Simulation summary

Crystal; Space group; Method; Remark; Result; experiment
orthorhombic RhBr2Cl; Fddd; r²SCAN+rVV10; -; "mean Bader charge (Rh) 0.81 e; mean Bader charge (Br) -0.21 e; mean Bader charge (Cl) -0.38 e"; -
orthorhombic Ce3CmV4O16; C222; r²SCAN+U; -; "net moment 10 μB per formula unit; magnetisation 0.33 T"; -
rhombohedral CoMn3Ta2; R-3m; r2SCAN; -; formation energy -0.1 eV/atom; -
KMo2O6F; C2/c; r2SCAN; -; computed band gap 3.2 eV; -
tetragonal ordered Ti2Ga0.5Al0.5; P4/mmm; r2SCAN; -; "field gradient Vzz (Ga) -2.81 ×10²¹ V/m²; field gradient's asymmetry (Ga) 0.00; quadrupole coupling size (Ga) 11.6 MHz; highest NQR line (Ga) 5.81 MHz; field gradient Vzz (Al) -0.78 ×10²¹ V/m²; field gradient's asymmetry (Al) 0.00"; -
La3Rh2PtSn3; P-62m; r2SCAN; -; "unscreened plasma energy of free electrons 2.88 eV; least unscreened plasma energy over polarisations 2.44 eV; lowest plasmon 13.40 eV; sunlight absorbed by an opaque piece 49 %; daylight through a 10 nm film 21 %; width of hyperbolic range 0.00 eV"; -
tetragonal Ti3ZrPb4O12; I4mm; r²SCAN + SOC; -; "valence spin splitting 9 meV; conduction spin splitting 0.00 meV"; -
CuAlTe2; Pm; r²SCAN+rVV10 shifted to the HSE06 gap; -; "refractive index at long wavelengths 2.82; electronic permittivity 7.95; refractive index at 589 nm 3.10; birefringence at long wavelengths 0.111; birefringence at 589 nm 0.140; onset of direct absorption at 1 per μm 2.28 eV"; CuAlTe2 (chalcopyrite, I-42d): refractive index = 3.3
tetragonal Ni6FeV; P4/mmm; r2SCAN; -; "plasma frequency 2.13 eV; rms Fermi velocity 2.33 ×10⁵ m/s; resistivity times mean free path 31.5 ×10⁻¹⁶ Ω m²; lowest plasma frequency 1.56 eV; highest plasma frequency 2.36 eV; resistivity times mean free path along best axis 25.2 ×10⁻¹⁶ Ω m²"; -
YRu2Si2; I4/mmm; r2SCAN; -; "field gradient Vzz (Si) 2.32 ×10²¹ V/m²; field gradient's asymmetry (Si) 0.00"; -
orthorhombic WNa3O4F; Pnma; r2SCAN; -; "electron mass (along b) 0.60 m_e; electron mass (along c) 0.62 m_e; electron mass (along a) 0.71 m_e"; -
tetragonal V3P2; P4/m; r2SCAN; -; "shear modulus 115 GPa; Young's modulus 279 GPa; Poisson ratio 0.21; density 5.43 g/cm³; hydrostatic bulk modulus 158 GPa; universal anisotropy index 0.08"; -
tetragonal ZnNi2Ti; P4/mmm; r2SCAN; -; "interband ε2 (3 eV) 18; interband ε2 (5 eV) 7.0"; -
n = 3 Ruddlesden–Popper Ti3Sr4O10; -; r2SCAN; -; "electron density of states mass 1.6 m_e; effective density of conduction states at 300 K 5e+19 per cm³; distance to the next conduction band 0.01 eV; hole mass 2.5 m_e; hole density of states mass 4.1 m_e; effective density of valence states at 300 K 2.1e+20 per cm³"; -
trigonal UHgRbCl6; P-31c; r²SCAN+rVV10; -; formation energy -1.8 eV/atom; -
Ca6MgIn; I4/mmm; r2SCAN; -; "interband ε2 (3 eV) 4.8; interband ε2 (5 eV) 2.5"; -
hexagonal Fr3OAt; P63/mmc; r²SCAN+rVV10; -; "mean Bader charge (Fr) 0.75 e; mean Bader charge (O) -1.45 e; mean Bader charge (At) -0.80 e"; -
CaUBr6; C2/c; r²SCAN+rVV10; -; "nearest neighbours (U–Br) 2.78 Å; nearest neighbours (Ca–Br) 2.88 Å"; -
rhombohedral Sn2Pt7Sr3; R-3m; r2SCAN; -; "unscreened plasma energy of free electrons 3.73 eV; least unscreened plasma energy over polarisations 2.53 eV; lowest plasmon 11.51 eV; plasmonic quality −ε1/ε2 at 633 nm 0.46; sunlight absorbed by an opaque piece 38 %; daylight through a 10 nm film 31 %"; -
rhombohedral CoBa2B6O12; R-3; r²SCAN+U; -; "mean Bader charge (Ba) 1.68 e; mean Bader charge (Co) 1.48 e; mean Bader charge (B) 2.41 e; mean Bader charge (O) -1.61 e"; -
rhombohedral Zn3Au4Cr; R-3m; r2SCAN; metallic, and in good metals electrons carry most of the heat; "bulk over shear modulus 5.65; longitudinal sound speed 3.44 km/s; transverse sound speed 1.30 km/s; mean sound speed 1.48 km/s; Debye temperature 175 K; minimum lattice thermal conductivity 0.53 W/(m K)"; -
Ba2TmCu3O6; P4/mmm; r²SCAN+U; -; "field gradient Vzz (Ba) 14.4 ×10²¹ V/m²; field gradient's asymmetry (Ba) 0.00; quadrupole coupling size (Ba) 82.3 MHz; highest NQR line (Ba) 41.2 MHz"; -
YSc2In; I-4m2; r2SCAN; -; "resistivity times mean free path along worst axis 42.6 ×10⁻¹⁶ Ω m²; spin polarisation of current -4 %"; -
tetragonal GaPdRhZr; I-4m2; r2SCAN; -; states at the Fermi level 0.15 per eV per atom; -
monoclinic CuCeLiS3; P21/m; HSE06; -; "computed least direct gap 1.18 eV; computed band gap with spin-orbit coupling 1.01 eV"; -
Ga2CrS4; P-1; r²SCAN+rVV10; -; "mean Bader charge (Ga) 1.27 e; mean Bader charge (Cr) 1.28 e; mean Bader charge (S) -0.96 e"; -
cubic Cr4AlSe8; F-43m; r2SCAN; -; "mean Bader charge (Al) 2.21 e; mean Bader charge (Cr) 1.25 e; mean Bader charge (Se) -0.90 e"; -
tetragonal WZr2Ge2; P4/mbm; r2SCAN; -; bulk modulus 170 GPa; -
V2IrN; R3m; r2SCAN; -; "interband ε2 (3 eV) 21; interband ε2 (5 eV) 9.0"; -
RbAuThTe3; Cmcm; r²SCAN+rVV10; -; distance to the next valence band 0.31 eV; -
Ti2Co3Si; P63/mmc; r2SCAN; -; "quadrupole coupling size (Co) 27.0 MHz; highest NQR line (Co) 5.45 MHz; field gradient Vzz (Si) -2.48 ×10²¹ V/m²; field gradient's asymmetry (Si) 0.00"; -
Ce2SeF4; R-3m; r²SCAN+U; -; magnetic moment 0.0 μB/atom; -